Computed values

[r2SCAN meta-GGA] an extra La atom in organosilicate glass (SiCOH) with one methyl group to each Si, charge +1, mean over cells (remark: not checked against measurements; the glass is a bond-switching model; a saddle is unconfirmed; a lower path may be missing; charge or spin leaves the guest in some cells): effective migration barrier over 10 Å, measured from the lowest site = 3.34 eV